Calculated properties

1. wurtzite AlN co-doped with Ca (12.5% of cation sites) and Ge (12.5% of cation sites), stress-free, one quasi-random Al36Ca6Ge6N48 cell, single domain: PBEsol (remark: the same calculation in r2SCAN+rVV10 missed its lab check) piezoelectric charge coefficient (d33) 7.0 pm/V, piezoelectric charge coefficient (d31) -3.0 pm/V, piezoelectric charge coefficient (d15) -4.4 pm/V, film piezoelectric modulus d33,f under substrate clamping, along c 4.89 pm/V
2. wurtzite AlN with Mg on 12.5% of the cation sites and Ti on 12.5% of the cation sites, stress-free, one quasi-random Al36Mg6Ti6N48 cell, single domain: PBEsol (remark: the same calculation in r2SCAN+rVV10 missed its lab check) piezoelectric charge coefficient (d33) 12.5 pm/V, piezoelectric charge coefficient (d31) -4.6 pm/V, piezoelectric charge coefficient (d15) -2.7 pm/V, film piezoelectric modulus d33,f under substrate clamping, along c 8.21 pm/V